| Formula | System | Functional | Remark | ¹⁷O quadrupolar coupling constant C_Q [MHz] |
|---|---|---|---|---|
| reduced-density amorphous InGaZnO4 (ρ = 4.75 g cm⁻³) | O atom (bonded to 2 In and 1 Zn at 1.88 to 2.10 Å), quenched sample no. 4, free of defects | LAK on r2SCAN geometries | such values missed their lab check; a learned potential made the glass | 4.96 |